Computed values

At the HSE06 level, TaNbCN (space group No. 31) (remark: doubtful: it includes the strain energy of another functional's geometry) shows a formation energy per atom of -0.93 eV/atom. At the PET-OMat-S (machine-learned potential) level, CoCuAl2 (space group No. 44) shows a formation energy per atom of -0.33 eV/atom. According to LDA, La3MgN (space group P4/mmm) has a formation energy per atom of -0.69 eV/atom. At the PET-MAD-S 1.6 (machine-learned potential) level, Ti2CN (space group P3m1) shows a formation energy per atom of -1.56 eV/atom. At the PET-MAD-S 1.6 (machine-learned potential) level, Ga5N2Sb3 (space group R3m) shows a formation energy per atom of 0.12 eV/atom. At the MACE-MPA-0 (machine-learned potential) level, K3ClI2 (space group P-3m1) shows a formation energy per atom of -1.76 eV/atom. At the WC level, MgSc2O (space group No. 160) (remark: doubtful: it includes the strain energy of another functional's geometry) shows a formation energy per atom of -1.52 eV/atom. According to HSE06, ScHf5 (space group P-62m) (remark: doubtful: it includes the strain energy of another functional's geometry) has a formation energy per atom of -0.02 eV/atom. According to LDA, Sb2OSe2 (space group No. 36) (remark: doubtful: it includes the strain energy of another functional's geometry) has a formation energy per atom of -0.59 eV/atom. According to r²SCAN, Cd3HgS3Se (space group No. 38) has a formation energy per atom of -0.65 eV/atom. According to PBEsol, Ge2ZnS2Te (space group P3m1) has a formation energy per atom of -0.26 eV/atom. According to MACE-MPA-0 (machine-learned potential), Ca2HgGe (space group Fm-3m) has a formation energy per atom of -0.60 eV/atom. According to PBEsol, Ba2AlNi3Ge4 (space group No. 21) has a formation energy per atom of -0.47 eV/atom. At the AM05 level, InGaY4Sb6 (space group Cm) (remark: doubtful: it includes the strain energy of another functional's geometry) shows a formation energy per atom of -0.48 eV/atom. According to optB88-vdW, Ba2Al2Se5 (space group No. 164) has a formation energy per atom of -1.36 eV/atom. According to HSE06, ordered Sn0.25Si0.125Ge0.625 (space group No. 8) has a formation energy per atom of 0.05 eV/atom. According to HSE06, InSbSe2 (space group No. 123) (remark: doubtful) has a formation energy per atom of -0.23 eV/atom. At the PBEsol level, CsGaS2 (space group No. 5) shows a formation energy per atom of -1.08 eV/atom. At the LDA level, Hg3SbI3 (space group No. 6) (remark: doubtful: it includes the strain energy of another functional's geometry) shows a formation energy per atom of -0.37 eV/atom. At the optB86b-vdW level, In5P3AsSb (space group Cm) (remark: doubtful: it includes the strain energy of another functional's geometry) shows a formation energy per atom of -0.14 eV/atom. At the r²SCAN level, Sc2ZrTiAu8 (space group I4/mmm) shows a formation energy per atom of -0.74 eV/atom. At the PET-OMAD-S (machine-learned potential) level, Mg3Pd6AgAu2 (space group No. 12) shows a formation energy per atom of -0.51 eV/atom. At the PBEsol level, SnGe2Si2C (space group No. 1) shows a formation energy per atom of 0.22 eV/atom. According to PBEsol, Y3ScO6 (space group R-3) has a formation energy per atom of -3.66 eV/atom. At the LAK level, ordered IrGa0.2Al0.8 (space group No. 123) (remark: doubtful: it includes the strain energy of another functional's geometry) shows a formation energy per atom of -0.95 eV/atom. At the LDA level, AuCd (space group Pnma) (remark: doubtful: it includes the strain energy of another functional's geometry) shows a formation energy per atom of -0.18 eV/atom. In experiments on AuCd (phase not stated), the formation enthalpy is -9.28 kcal/mol, or -0.201 eV/atom (298.15 K). According to PBEsol, Cd3Nd (space group No. 225) (remark: not the ground state) has a formation energy per atom of -0.30 eV/atom. At the LDA level, GaAl4Sb3As2 (space group No. 160) shows a formation energy per atom of -0.20 eV/atom. At the WC level, NaRhF6 (space group No. 148) shows a formation energy per atom of -1.90 eV/atom. According to PET-OMat-S (machine-learned potential), Cd2Mg2SeTe3 (space group No. 156) has a formation energy per atom of -0.73 eV/atom. According to r2SCAN+D3(BJ), GeSi5C6 (space group No. 156) has a formation energy per atom of -0.26 eV/atom. According to r2SCAN+rVV10, SrGa4S7 (space group C2/c) has a formation energy per atom of -1.16 eV/atom.